## Zr4Pd4LiAg3 (space group Imm2)
r²SCAN results
mean interatomic distance between lithium and its 10 nearest neighbouring atoms: 2.870 Å